Computed values

Q: What does DFT-PBEsol give for the fcc Cu(111) / ~10 Å melt-quenched W$_{2}$C / fcc Cu(111) junction (minimum-energy sample among 3 small ones, layers listed bottom up, close-packed directions aligned, leads in twin orientation) (remark: the same calculation in r2SCAN missed its lab check; a learned potential made the glass)?
A: The rigid work of separation (at the weakest rigid cut) is 3.26 J/m², the relaxed work of separation (at the weakest rigid cut) is 3.01 J/m², the rigid work of separation (between the lower Cu and the W2C) is 3.50 J/m² and the rigid work of separation (between the W2C and the upper Cu) is 3.61 J/m².

Q: What does r2SCAN+rVV10 give for the reaction Cl* + H* → HCl(g) (recombinative desorption) at the two atoms of one dimer (Si-Cl and Ge-H) on otherwise clean Si0.75Ge0.25(001)-2×1, strained to the lattice of Si (−1.0%) (2.36 nm² cell) (remark: this method missed its lab check on barriers; no saddle was found; one random arrangement of the alloy)?
A: The activation barrier is 2.44 eV and the overall barrier (largest rise from any state to a later one, desorption included) is 2.44 eV.